DFT results

Within r²SCAN+rVV10, the 180° ferroelectric domain wall parallel to (100) in the polar orthorhombic (Pca2_1) phase of HfO$_2$ (with the tetragonal pattern reversed and the polar layers in register, at -3% biaxial strain across the polar axis) (remark: not checked against measurements) is found to have a wall energy of 121.5 mJ/m², a barrier for the whole wall to move one step (with oxygen crossing the cation plane) of 59.1 mJ/m², a field that removes the barrier for the whole wall to move at 0 K (with oxygen crossing the cation plane) of 6.0 MV/cm, a change in polarization across the wall (with oxygen crossing the cation plane) of 132.6 μC/cm² and an expansion across the wall of -5 pm.
Within DFT (r2SCAN), the 180° ferroelectric domain wall parallel to (100) in the polar orthorhombic (Pca2_1) phase of ZrO$_2$ (with the tetragonal pattern reversed and the polar layers in register, strained across the polar axis by +1.5% along a and 0% along b) (remark: not checked against measurements) is found to have a wall energy of 289.4 mJ/m², a barrier for the whole wall to move one step (with oxygen crossing the cation plane) of 21.1 mJ/m² and a change in polarization across the wall (with oxygen crossing the cation plane) of 139.7 μC/cm².
Within HSE06 on r²SCAN+rVV10 geometries, the 180° domain wall on (010) in polar orthorhombic (Pca21) Hf0.5Zr0.5O2 (with the tetragonal pattern kept and the polar layers in register, cations ordered in planes that alternate along c) (remark: not checked against measurements) is found to have a wall energy of 321.3 mJ/m² and a barrier for the whole wall to move one step (with oxygen crossing the cation plane) of 528.7 mJ/m².